CH$_{3}$CH(CH$_{3}$)OH* decomposition to CH$_{3}$CH(CH$_{3}$)O* and H* on the (0001) face of ruthenium carrying 2.5 acetylacetonate groups per square nanometer, 1.59 nm² cell, acac: acetylacetonate by harmonic transition-state theory on optB88-vdW//rev-vdW-DF2 (remark: the same calculation in rev-vdW-DF2 missed its lab check on clean surfaces' barriers; the barrier may be too high, as the path starts above the reactants' lowest state; any barrier to entering the layer is left out; may be too fast, as any rise to the separated fragments isn't counted) => log10(reaction probability per collision from the gas) at 300 °C, site blocking by the layer ignored -1.2